formula, space group, system, theory, remark, result
InGaO3 (0001), R-3, 18.8 Å thick film, GGA-PBEsol, -, surface energy σ 1.18 J/m²
Pt2Ga3, P-3m1, "Cu atom occupying a Pt lattice site (Cu(Pt)), on 1 of 12 sublattice sites", r2SCAN+rVV10, doubtful, DOS within ~0.4 eV of E_F 0.218 states/eV per atom
CaCO, I4mm, "(100) surface, 3.6 Å film", PBE+D3, -, DOS within ~0.2 eV of E_F 0.316 states/eV per atom
TaReS4, Pm, "nanosheet, 1-layer", HSEsol, -, calculated direct band gap 2.099 eV
ordered W0.5Mo0.5Te2, Cm, "nanosheet, 2 layers thick", GGA-PBEsol, doubtful, electron affinity 3.84 eV
theta-aluminum oxide (100), C2/m, 11.5 Å thick film, GGA-PBEsol, -, ⟨d_NN⟩ 1.791 Å; separation of the film's two opposite outermost atomic planes 9.612 Å; closest atom–atom distance 1.755 Å
Pd3Li, Pm-3m, -, GGA-PBE, -, a-axis length 3.885 Å
Ta2NbN3 (10-10), P-62m, 9.0 Å thick film, GGA-PBEsol, -, DOS within ~0.2 eV of E_F 0.489 states/eV per atom